First-principles data

Q: What does HSE give for Be on Ga's site next to Mn on Ga's site in wurtzite GaN [P63mc] (in its lowest form at each charge) (remark: it may have changed its form; not checked against measurements)?
A: The change in defect formation energy at -2% biaxial strain in the (001) plane for charge state 0 is -426 meV.